Calculated properties

r2SCAN+rVV10 predicts that an isolated slab with 6 metal-atom layers built from bulk P21/c HfO2 in the (001) orientation (2×1 cell, bare, doped with 1 Mg for Hf and 1 O vacancy per 53 Å² cell, dopants in the outermost cation layer) (remark: not checked against measurements) has a mean effective coordination number of Mg of 3.9, a mean bond length of Mg of 2.042 Å, a mean Bader charge of Mg of 1.69 e, a shortest distance from Mg to O vacancy of 3.11 Å and a mean change in the bond vectors far from the dopants of 0.01 Å.